Calculated properties

HISS run on rhombohedral LiSc2NbO6 in R3, Mo(Nb), 1 out of 4 (remark: doubtful) finished: theoretical widest band gap in the vicinity of the Fermi level = 2.764 eV
PBEsol run on LaZnPS in R-3m, (11-20) surface, 8.6 Å film finished: surface formation energy = 0.5 J/m2
LDA run on tetragonal SrGaAlSe4 in P4/nbm, (100) slab, thickness t = 7.7 Å (remark: doubtful: it includes the strain energy of another functional's geometry) finished: surface formation energy = 0.3 J/m2
PBEsol run on pyrite-type PdN2, neutral V(N), 48-atom cell, Pd-rich growth conditions (remark: doubtful) finished: defect formation energy = 2.5 eV